Calculated properties

Compound  Space group  System  Theory  Remark  Result
triclinic CaGe2O5  -  -  DFT-r2SCAN  -  electron band mass 0.37 m_0
Ni2Si3P5  Imm2, No. 44  -  r2SCAN, at 300 K with vibrations  -  V(300 K) from r2SCAN with phonon contributions 17.09 Å³ per atom
GaV3Ta2  Cmcm, No. 63  -  r2SCAN, from the Fermi surface  -  direction-averaged plasma frequency 2.75 eV
NbOCl3·H2O  P21/m, No. 11  -  DFT-HSE06  -  calculated lowest direct bandgap 4.24 eV
cubic MoSrO3  Pm-3m, No. 221  -  r2SCAN, for the best-conducting or the mean polarisation  -  lowest plasmon energy for the most conductive or the average polarisation 2.52 eV
SbI2Cl  Immm  gap: HSE06, wavelength: 589, thickness: 500  r2SCAN with independent particles and HSE06's gap, where absorption reaches 1 per μm  by direct transitions alone, 0.21 eV above the indirect gap  absorption onset (α = 1 μm⁻¹) 1.58 eV
Hg3SbS4Cl  P63mc, No. 186  -  DFT-r2SCAN  -  cell volume per atom 26.2 Å³ per atom
NbIrBa2O6  P4/mmm, No. 123  -  DFT-r2SCAN  -  density 8.08 g cm⁻³; decomposition energy (negative if stable) 96 meV/atom; cohesive energy 6.00 eV atom⁻¹; electronic density of states at the Fermi level N(EF) 0.15 per eV per atom